First-principles data

crystal; symmetry; case; theory; remark; result
fluorinated m-ZrO2(-111) with 18.0 F/nm²; -; "reaction Zr(dmae)2* + 2 F* → Zr vacancy + ZrF2(dmae)2(g) (dmae = 2-dimethylaminoethoxide) at a top Zr atom (originally bonded to 6 F; already out on the surface, 6.4 Å from its lattice site), in a rebuilt form of the surface, 1.33 nm² cell"; ωB97M-V//r²SCAN+rVV10; "not checked against measurements; includes a rearrangement of the surface; the surface has many rebuilt forms, and lower ones may exist; the surface is metastable, as it has a lower form"; desorption energy of the etch product 4.32 eV
Mg solute at the Σ13(510)[001] symmetric tilt grain boundary of fcc Cu; -; substituting for Cu, 3.07 solute atoms per nm²; r2SCAN meta-GGA; -; "shortest Mg-Cu distance 2.68 Å; Bader charge of the Mg solute 1.60 e; expansion normal to the boundary, relative to the clean one 0.10 Å"
V_O near an interface of the Al-doped HfO2/SiO2/Si(001) stack; -; 0.8 Å into the amorphous SiO2 from interface 2, the first interface of SiO2 with HfO2, total charge +1, reaction: among the atoms of Si-H-Si, a step that breaks Si-H, O-Si and Hf-O and forms Si-Si, O-Hf, O-Hf, O-H, O-Hf and O-Al; HISS + transition-state theory with a kT/h prefactor; "one path at one site in one model; a more direct path may be much lower; an end point may not be fully relaxed; may include a change elsewhere in the stack; the start differs between HSE06 and r2SCAN; not checked against measurements"; "log10 of the zero-point-corrected forward rate per second (at 125 °C) -25.4; log10 of the zero-point-corrected forward rate per second (at 400 °C) -9.5"
Mo3Si; Pm-3n; nickel diffusing by the vacancy mechanism, on Mo's site, paired with a vacancy of Mo; RPBE on r²SCAN geometries; "not checked against measurements; an upper bound; activation energies built on it missed their lab check"; "migration barrier (in all three dimensions) 1.95 eV; top of the highest hop in which the guest moves (above the lowest guest-vacancy pair) 0.93 eV"
zircon-type HfSiO4; -; silicon-site vanadium; DD-RSH-CAM; this method missed its lab check on levels; "zero phonon line (hole capture at charge -1) 4.71 eV; relaxation energy (hole capture at charge -1) 1.25 eV; mean phonon energy (hole capture at charge -1) 98 meV; lower bound on the Huang Rhys factor (hole capture at charge -1) 12.7; classical barrier to nonradiative capture (hole capture at charge -1) 2.39 eV; emission peak if radiative (hole capture at charge -1) 3.46 eV"
Si3H8* → SiH3SiH2SiH2* + H* on Cl-precovered, Si-terminated NbSi2(10-12) (9.1 Cl/nm²); -; 1.53 nm² cell; rev-vdW-DF2; "this method missed its lab check on clean surfaces' barriers; the surface itself rearranges; an adsorbed state may be short-lived; it may split as it lands; the layer has a lower arrangement that the search missed; the layer rearranges into a higher form than its reference, and a lower one may exist; the search may have missed a lower arrangement of the layer; may include a further rebuilding of the surface; the barrier may be far too high, as the top wasn't joined to the reactant; getting through the layer probably has a higher barrier; no saddle, as the path falls straight to the products; further bonds break past the saddle"; energy of the proposed path's top above the adsorbed reactant 0.67 eV
gaseous SnMe3I; -; name: iodotrimethyltin; binary-encounter-Bethe (BEB) theory on G0W0 levels//ωB97X-D3(BJ); not checked against measurements; "electron-impact ionization rate coefficient (Maxwellian electrons, kT = 2 eV) 8.4e-16 m³/s; electron-impact ionization rate coefficient (Maxwellian electrons, kT = 3 eV) 6e-15 m³/s; electron-impact ionization rate coefficient (Maxwellian electrons, kT = 5 eV) 3.5e-14 m³/s; electron-impact ionization rate coefficient (Maxwellian electrons, kT = 10 eV) 1.6e-13 m³/s"
H2O2/HF(aq) oxidation of Si(OH)3-H (Si-H bond); -; 3 further explicit waters, etchant at 1 mol/L, its parts already together, multistep oxidation; ωB97M-V/SMD//B3LYP-D4; this method missed its lab check; "Gibbs energy of the reactant complex relative to the separated reactants (25 °C) 19.8 kJ/mol; Gibbs energy of the first transition state relative to the separated reactants (Si-O forms and H transfer, 25 °C) 67.3 kJ/mol; Gibbs energy of the intermediate relative to the separated reactants (adduct, 25 °C) 65.7 kJ/mol; Gibbs energy of the second transition state relative to the separated reactants (H-O forms, Si-H breaks, O-O breaks and H transfer, 25 °C) 119.6 kJ/mol; Gibbs energy of the product complex relative to the separated reactants (25 °C) -462.2 kJ/mol"
gas-phase dissociative ionization e⁻ + Y(OH)(OEt)2 → Y(OH)(OEt)⁺ + OEt + 2 e⁻; -; -; CCSD(T)//ωB97X-D3(BJ); "not checked against measurements; a structure keeps a stray imaginary mode"; thermochemical threshold energy at 0 K 10.39 eV
amorphous In2O3; -; "In atom (bonded to 5 O; 3.13 Å from the defect) at an O vacancy holding one H (charge -1; as H on metal; the missing O was bonded to 4 In; nearest metals In at 1.9 Å, In at 2.2 Å, In at 2.4 Å, In at 2.4 Å and In at 3.4 Å)"; r2SCAN meta-GGA; "such values missed their lab check, which had only other elements; a learned potential made the glass; it may ionize in a larger cell; metals trap two of the electrons, and in HSE06 such forms are almost never as stable as charge +1; includes a lasting rearrangement of the glass"; "quadrupole coupling C_Q of ¹¹⁵In 248 MHz; field-gradient asymmetry η 0.37"
monoclinic ZrO2; -; V_O-Mg_Zr associate, charge -2, on the O site with 4 Zr at 2.15 to 2.27 Å, atom: Mg with 6 O at 2.02 to 2.43 Å, part of the defect; PBEsol ΔSCF on r²SCAN geometries; "such values missed their lab check, which had only other elements; the frozen core may make Mg's shifts 10 to 20% too large"; core-level Mg 2p binding-energy shift (relative to Mg on Zr's site at charge -2) -0.17 eV
wurtzite GaN; P63mc; Li on Ga's site, neutral, 2 unpaired electrons, 1e20 defects/cm³, averaged over directions; HSE06 (partly with r²SCAN force constants) + T-matrix and Boltzmann transport; "the same calculation in r2SCAN missed its lab check; leaves out scattering by the defect's spin or reorientation; the change in the bonds probably reaches beyond the atoms calculated; from a small supercell, whose images affect the defect strongly; rough, as its distortion may be an artifact of one k-point"; "lattice thermal conductivity at 200 K 125 W/(m K); lattice thermal conductivity at 400 K 73.0 W/(m K); lattice thermal conductivity at 600 K 54.2 W/(m K)"
NiAl; Pm-3m; dissolved Ca, rich limits set by the pure elements or spontaneous vacancies, ignoring other compounds; r2SCAN meta-GGA; "this method missed its lab check; may not be converged with the cell's size; this route is in doubt"; "equilibrium activation energy of diffusion by Ni vacancies, from its most stable site (Ni-rich) 6.31 eV; equilibrium activation energy of diffusion by Ni vacancies, from its most stable site (Al-rich) 3.14 eV"
complex of one oxygen vacancy and 2 hydrogen atoms near the a-Al2O3/a-SiO2 interface; -; 2.6 Å into the amorphous Al2O3 from interface 1; HSE06 hybrid DFT; one site in one model; net spin moment (charge state 0) 0.00 μB
Hf substituted at the Ta position in non-crystalline Ta4N; -; mean over sites; r2SCAN meta-GGA; "not checked against measurements; a learned potential made the glass; some hops don't start from their lowest state; sites were chosen for an easy hop of the host's atom"; "binding energy to a neighbouring Ta vacancy (positive if they attract) 0.32 eV; barrier to hop into a neighbouring Ta vacancy 0.37 eV; activation energy of the vacancy hop relative to Ta's own (barrier difference less binding) -0.78 eV"
α-quartz SiO2; -; Li_i-Al_Si associate, charge -1, spin 1/2, about C1 symmetry, nucleus: O with 2 Si at 1.66 to 1.73 Å and 1 Li at 1.83 Å, 1.73 Å from the atom with the most spin; r²SCAN on HSE06 geometries; this charge is never the stable one; net spin on the atom (in its Voronoi cell) 0.177 electrons
cleavage of the Si–N bond of the silicon nitride cluster model Si(OH)3-NH2 by HF in aqueous solution; -; 1 further explicit water, etchant at 1 mol/L, associative path; ωB97M-V/SMD//B3LYP-D4; this method missed its lab check; "electronic energy of the reactant complex relative to the separated reactants -42.1 kJ/mol; electronic energy of the first transition state relative to the separated reactants (Si-F forms) -28.3 kJ/mol; electronic energy of the intermediate relative to the separated reactants (adduct) -114.2 kJ/mol; electronic energy of the second transition state relative to the separated reactants (Si-N breaks) -83.5 kJ/mol; electronic energy of the product complex relative to the separated reactants -97.1 kJ/mol"
SiH3SiHSiH3 on Ni/Si-terminated NiSi(111) with preadsorbed acac (1.9 nm⁻²); -; 1.54 nm² cell, acac: acetylacetonate; r²SCAN+rVV10//rev-vdW-DF2; "the same calculation in rev-vdW-DF2 missed its lab check on clean surfaces; the clean surface's cell may differ in width"; change in adsorption energy from the clean surface (positive if weaker) 0.16 eV
clean Ge(001)-2×1; -; "reaction AlCl3(g) → AlCl2* + Cl* (dissociative adsorption; the two halves go to the two atoms of one dimer) at whichever two nearby dimer atoms give the lowest path (bare Ge and bare Ge), 2.56 nm² cell"; r²SCAN+rVV10; -; "length of the new Al-Ge bond in the product 2.40 Å; length of the new Cl-Ge bond in the product 2.20 Å"
amorphous Ga2O3; -; "O atom (bonded to 3 Ga; 2.69 Å from the defect) (the lower in coupling of 2 such) at an O vacancy (charge +2; the missing O was bonded to 3 Ga; nearest metals Ga at 1.9 Å, Ga at 2.4 Å, Ga at 2.7 Å, Ga at 3.0 Å and Ga at 3.2 Å)"; LAK on r²SCAN geometries; "such values missed their lab check; a learned potential made the glass"; quadrupole coupling C_Q of ¹⁷O 5.06 MHz
alpha-Al2O3; -; W_i, net spin 1 μB at charge +1 and 0 μB at charge 0; r2SCAN meta-GGA; such values missed their lab check; "relaxation energy (charge +1, from the geometry of charge 0) 1.09 eV; Huang Rhys factor (charge +1, from the geometry of charge 0) 13; effective phonon energy (charge +1, along the +1/0 configuration coordinate) 76 meV; relaxation energy (charge 0, from the geometry of charge +1) 1.07 eV; Huang Rhys factor (charge 0, from the geometry of charge +1) 13; effective phonon energy (charge 0, along the +1/0 configuration coordinate) 74 meV"
indium gallium oxide (amorphous, 1 In per 2 Ga); -; O atom (bonded to 2 In and 1 Ga at 1.84 to 2.28 Å), defect-free, quenched sample 6; r²SCAN with semicore states; "such values missed their lab check; a learned potential made the glass"; quadrupole coupling C_Q of ¹⁷O 4.92 MHz
layered h-AlN (constrained flat) doped with 2.08 cat.% Si and with C on 2.08% of the anion sites; -; stress-free, one quasi-random Al47SiCN47 cell; DFT (PBEsol); not checked against measurements; energy relative to the wurtzite phase 197.2 meV per formula unit
two-atom system of uncharged Os and Tl in free space; -; lowest electronic state found, positive if the Tl end is positive; scalar-relativistic r²SCAN; -; "dipole moment (1 Å apart) -2.38 D; dipole moment (1.1 Å apart) -3.28 D; dipole moment (1.2 Å apart) -0.52 D; dipole moment (1.3 Å apart) -2.46 D; dipole moment (1.4 Å apart) -1.82 D; dipole moment (1.5 Å apart) -1.14 D"
hydroxylated anatase TiO2(001), with 4.7 terminal OH per nm²; -; "C atom (in C4H12N, which has no bond to the surface; bonded to 2 H and 2 C; one of 2 alike) of reacted BuNH2 (turned into C4H12N (with H from the slab, with no bond to the surface)), coverage 0.78 per nm²"; PBEsol ΔSCF on r²SCAN+rVV10 geometries; "not checked against measurements; the real surface's full reconstruction is left out; other products may be lower"; core-level C 1s binding-energy shift (relative to C bonded to 2 H and 2 C in gaseous BuNH2, a mean over 2 such atoms) 0.05 eV
the reaction Ru(CH2CHCHCH2)(CO)3* → Ru(CH2CHCHCH2)(CO)2* + CO* on Ru(0001) precovered with 7.5 NH per nm²; -; 1.59 nm² cell; rev-vdW-DF2; "this method missed its lab check on clean surfaces' barriers; the layer has a lower arrangement that the search missed"; energy of the transition state relative to the gas-phase reactant -2.65 eV
amorphous 4:1:1 indium-gallium-zinc oxide; -; "O atom (neighbours Ga at 1.96 Å (which has 5 O), In at 2.19 Å (6 O), In at 2.19 Å (5 O), In at 2.32 Å (7 O); 3.99 Å from the defect) at an O vacancy with one H 2.6 Å away (charge -1; as H on metal; the missing O was bonded to 3 In and 1 Zn; the metals nearest to the vacant site are Ga at 1.7 Å, In at 1.7 Å, In at 2.5 Å, In at 2.9 Å and Zn at 3.2 Å)"; r²SCAN ΔSCF; "not checked against measurements; a learned potential made the glass; metals trap two of the electrons, and in HSE06 such forms are almost never as stable as charge +1; without the cell's charged background, about 0.2 eV higher per unit of positive charge"; core-level O 1s binding-energy shift (relative to its element's mean in the defect-free film) -0.44 eV
AlN; -; Si_Al-Ca_Al associate, charge +1, spin 1/2, about C1 symmetry, nucleus: N with 4 Al at 1.86 to 1.90 Å, 2.79 Å from the atom with the most spin; r²SCAN on HSE06 geometries; -; "quadrupole coupling eQVzz/h of ¹⁴N 0.11 MHz; net spin on the atom (in its Voronoi cell) 0.060 electrons"
Si(100)-(2×1) with one OH and one H coadsorbed on each dimer in a non-alternating arrangement along the row; -; "C atom (in a molecule with no bond to the surface; bonded to 2 H, N and C) of intact adsorbed BuNH2, coverage 0.85 per nm²"; r²SCAN ΔSCF on r²SCAN+rVV10 geometries; "not checked against measurements; the surface is metastable, as it has a lower form"; "core-level C 1s binding-energy shift (relative to C bonded to 2 H, N and C in gaseous BuNH2) -0.84 eV; initial-state part of the C 1s shift (relative to C bonded to 2 H, N and C in gaseous BuNH2) 0.44 eV; final-state (screening) part of the C 1s shift (relative to C bonded to 2 H, N and C in gaseous BuNH2) -1.28 eV"
the reaction Rh(acac)(cod)* → Rh(cod)* + acac* on Rh(211) precovered with 11.2 H per nm²; -; 1.78 nm² cell, acac: acetylacetonate, cod: 1,5-cyclooctadiene; harmonic transition-state theory on optB88-vdW//rev-vdW-DF2; "the same calculation in rev-vdW-DF2 missed its lab check on clean surfaces' barriers; only an estimate, as no saddle converged; may be too fast, as any rise to the separated fragments isn't counted"; "log10 of the forward rate constant in s⁻¹ (200 °C) 12.7; log10 of the forward rate constant in s⁻¹ (300 °C) 13.0; log10 of the forward rate constant in s⁻¹ (400 °C) 13.1"
hydroxylated rutile SnO2(110) with terminal OH groups at 4.7 per nm² and bridging OH groups at 4.7 per nm²; -; "surface Sn atom (bonded to 5 O, and to O of the adsorbate; 1.9 Å below the adsorbate-free surface's top heavy atom) beside the adsorbed product of the step OH* + H2O2 → OOH* + H2O, coverage 0.78 per nm²"; r²SCAN ΔSCF on r²SCAN+rVV10 geometries; "its lab check passed, but had no case like this; the product may have lower forms"; "core-level Sn 3d5/2 binding-energy shift (relative to the substrate's own line) 0.00 eV; initial-state part of the Sn 3d5/2 shift (relative to the substrate's own line) -0.13 eV; final-state (screening) part of the Sn 3d5/2 shift (relative to the substrate's own line) 0.13 eV"
bare wurtzite ZnO(10-10); -; ordered monolayer of the amine C12H27N (R-NH2 → RNH2*, R = dodecyl), 2.98 molecules per nm², 1 per cell; rev-vdW-DF2; not checked against measurements; "reaction energy per molecule (from the uncoated surface and the gas, negative if favourable) -2.40 eV; reaction energy per area (from the uncoated surface and the gas, negative if favourable) -7.2 eV/nm²"